Computed values

crystal	space group	case	theory	formation energy [eV per atom]	experimental value
Pb2ZrTiO6	R3m	-	DFT (PBE)	-2.53	-
δ-molybdenum mononitride	P6₃mc	initial structure: P63mc	DFT (PBEsol)	-0.62	MoN (phase not stated): formation enthalpy = -17 kcal/mol